Calculated properties

Formula & Case & Theory & Remark & O 1s binding energy shift in the initial-state approximation, relative to the O mean in the pristine film [eV] & Initial-state ΔBE(O 1s) vs. the same atom without the defect [eV] \\
\hline
amorphous InGaZnO₄ with a low mass density of 5.24 g cm⁻³ & O atom (bonded to 1 Ga and 2 Zn; 2.67 Å from the defect) at an O vacancy (charge 0; the missing O was bonded to 1 In and 3 Zn; nearest metals Zn at 1.8 Å, In at 1.9 Å, Zn at 2.3 Å and Zn at 2.7 Å) & r2SCAN & not checked against measurements; a learned potential made the glass; with the core hole its sign may differ & 0.26 & 0.42 \\